Formula; Space group; System; Functional; Remark; Result
hexagonal Ni6AgSb; P-6m2, #187; on the lattice of Ni6InSb; PBEsol; -; "mean density of states in a window of roughly ±0.2 eV centred on E_F 1.351 states/eV per atom; electron spin polarization in an energy window around E_F -33.30 %; largest atomic spin magnetic moment 0.181 Bohr magnetons"
L12 TiCo3; -; -2.4% biaxial strain in the (110) plane; r2SCAN; doubtful; "mean density of states in a window of roughly ±0.2 eV centred on E_F 0.799 states/eV per atom; mean Fermi velocity ⟨v_F⟩ 2.896 10⁵ m/s; electron spin polarization in an energy window around E_F -91.55 %; largest atomic spin magnetic moment 1.337 Bohr magnetons; E(ε) − E(0) 16.82 meV per atom; ⟨σ_∥⟩ (tension positive) -10.09 GPa"
hexagonal IrRuGe; P-62m, #189; -; r2SCAN; -; mean density of states in a window of roughly ±0.2 eV centred on E_F 1.007 states/eV per atom
cubic NbRu3; Pm-3m, #221; on the lattice of NbNi3; MS2; -; "mean density of states in a window of roughly ±0.2 eV centred on E_F 0.839 states/eV per atom; mean Fermi velocity ⟨v_F⟩ 6.266 10⁵ m/s"
MnRu4Ga3; R-3m; -; SCAN+rVV10; not the ground state; "mean density of states in a window of roughly ±0.2 eV centred on E_F 0.670 states/eV per atom; electron spin polarization in an energy window around E_F 41.41 %; largest atomic spin magnetic moment 3.125 Bohr magnetons"
cubic niobium monoxide (NbO); Pm-3m, #221; at 5 GPa; HSE03; -; mean density of states in a window of roughly ±0.2 eV centred on E_F 0.278 states/eV per atom
hexagonal Mn5Rh; P-62m, #189; -; PBEsol; -; "mean density of states in a window of roughly ±0.2 eV centred on E_F 1.224 states/eV per atom; G_VRH 152.2 GPa; Hill-averaged Young's modulus 392.5 GPa; stiffness matrix element C11 499.7 GPa; stiffness matrix element C12 238.8 GPa; stiffness matrix element C13 182.4 GPa"
tetragonal YCoIrGe2; I-4m2, #119; -; LDA; -; mean density of states in a window of roughly ±0.2 eV centred on E_F 0.476 states/eV per atom